First-principles data

crystal & space group & case & method & remark & result \\
\hline
monoclinic HfO$_{2}$ & P2$_{1}$/c, monoclinic & interstitial nickel atom (Ni$_\text{i}$), net magnetization 1 μB (q = -1), 0 μB (q = -2) & r2SCAN & one charge is never the lowest (negative U); one vibration describes it poorly; from an extrapolated curve; such barriers missed their lab check, and real ones can be far lower & electron capture barrier from Marcus theory (initial charge state -1) 0.14 eV \\
zinc blende CdTe & F$\bar{4}$3m, cubic & germanium substitutional on cadmium (Ge$_\text{Cd}$), net magnetization 1 μB (q = +1), 0 μB (q = 0) & HSE06 & such barriers missed their lab check, and real ones can be far lower & electron capture barrier from Marcus theory (initial charge state +1) 0.22 eV; hole capture barrier E$_{b}$ (classical, CCD, initial charge state q = 0) 0.24 eV; hole capture barrier from Marcus theory (initial charge state 0) 0.17 eV \\
monoclinic ZrO$_{2}$ & - & oxygen self-interstitial (O$_\text{i}$), net magnetization 1 μB (q = +1), 0 μB (q = 0) & DD-r2SCAN & one charge is never the lowest (negative U); one vibration describes it poorly; from an extrapolated curve; such barriers missed their lab check, and real ones can be far lower & electron capture barrier from Marcus theory (initial charge state +1) 1.52 eV \\
wurtzite GaN & P6$_{3}$mc, hexagonal & beryllium–boron complex (Be$_\text{Ga}$–B$_\text{Ga}$), net magnetization 1 μB (q = 0), 0 μB (q = -1) & HISS & the pair isn't bound at some charges; from an extrapolated curve; such barriers missed their lab check, and real ones can be far lower & electron capture barrier from Marcus theory (initial charge state 0) 0.35 eV; hole capture barrier E$_{b}$ (classical, CCD, initial charge state q = -1) 0.00 eV; hole capture barrier from Marcus theory (initial charge state -1) 0.01 eV \\